Task: estimate the r2SCAN+rVV10 result for the band of the O-H stretch of weakly hydrogen-bonded OH bonded to Si (one mode per cell) at the reacting site before the step Zn-O-H* + Hf(NMe2)4 → Zn-O-Hf(NMe2)3* + HNMe2 (earlier: ZnMe2 binds at O-H and loses Me as CH4, then H2O replaces the grafted group's Me with OH, releasing CH4) on α-cristobalite SiO2(101) with 4.9 single silanols per nm² (1.6 nm² cell) (remark: such values missed their lab check in r2SCAN+rVV10).
Answer: band position (harmonic approximation) 3703 cm^-1 and harmonic frequency ω of the deuterated analog (D for H) 2697 cm^-1

Task: estimate the PBEsol result for the band of the antisymmetric N-H stretch of hydrogen-bonded NH2 bonded to Si (one mode per cell) at the reacting site after the step N-H* + SiMe3(NMe2) → N-SiMe3* + HNMe2 on β-Si3N4(10-10) with 4.5 NH2 and 4.5 NH per nm² (1.3 nm² cell) (remark: such values missed their lab check in r2SCAN+rVV10; the product may have lower forms).
Answer: band position (harmonic approximation) 3435 cm^-1